## La2CuMnS5 in Cmc2_1, no. 36
hybrid DFT (HSE06) results
computed gap of one spin: 1.18 eV

## Cu2SbBr6 in C2/m, no. 12
hybrid DFT (HSE06) results
computed gap of one spin: 2.68 eV

## Pu2Ti2O5Se2 in I4/mmm, no. 139
hybrid DFT (HSE06) results
computed gap of one spin: 1.19 eV

## NpPu2As2N2 in C2/m, no. 12
hybrid DFT (HSE06) results
computed gap of one spin: 1.43 eV